Calculated properties

magnesium aluminate (MgAl2O4) (R3m) by r2SCAN => stiffness matrix element C11 379 GPa, stiffness matrix element C12 126 GPa, stiffness matrix element C13 96.9 GPa, stiffness matrix element C33 400 GPa, stiffness matrix element C44 94.1 GPa, stiffness matrix element C14 -41.8 GPa
C14H6CaCuN2O8 (P2_1/c) by r2SCAN+rVV10 => stiffness matrix element C44 5.2 GPa, stiffness matrix element C55 17.3 GPa, stiffness matrix element C66 16.2 GPa, stiffness matrix element C15 -8.8 GPa, stiffness matrix element C25 -4.1 GPa, stiffness matrix element C35 -8.1 GPa